{"formula": "intermetallic Ni9AuSn2", "sg": "P-3m1", "xc": "DFT (PBEsol)", "lattice constant a [Å]": 4.116, "lattice constant c [Å]": 10.10, "density [g/cm³]": 10.79, "mean distance to the nearest neighbour [Å]": 2.506}
{"formula": "Dy2CuGa", "sg": "P4/mmm", "case": "-2.25% uniaxial strain along [001], other dimensions held", "xc": "HSE06 hybrid DFT", "remark": "not the ground state", "density of states within about 0.2 eV of the Fermi level [states/eV per atom]": 0.550, "spin polarisation near the Fermi level [%]": 16.39, "largest spin moment on one atom [μB]": 5.123, "energy relative to the unstrained cell [meV/atom]": 3.811, "uniaxial stress, positive in tension [GPa]": -2.581}
{"formula": "copper silver lead telluride Cu3AgPb2Te6", "sg": "P1", "case": "under uniaxial strain of +3% in the [001] direction", "xc": "SevenNet-0 (machine-learned potential)", "volume [Å³/atom]": 32.2}
{"formula": "intermetallic Mg6Rh2Pt", "sg": "P-3m1", "xc": "SevenNet-0 (machine-learned potential)", "formation energy [eV/atom]": -0.49}
{"formula": "B3N2Sb", "sg": "Fmm2", "xc": "rev-vdW-DF2", "density of states within about 0.2 eV of the Fermi level [states/eV per atom]": 0.172}
{"formula": "Ge3Cl8", "sg": "F-43c", "xc": "r²SCAN+D3(BJ)", "volume [Å³/atom]": 29.8}
{"formula": "NaMnPO5", "sg": "P-1", "case": "+4.5% shear deformation between [001] and [010]", "xc": "DFT (PBEsol)", "calculated smallest direct gap [eV]": 0.719}
{"formula": "barium zirconium nitride Ba2Zr2N5", "sg": "P4/mmm", "xc": "r²SCAN+rVV10", "density of states within about 0.2 eV of the Fermi level [states/eV per atom]": 0.625}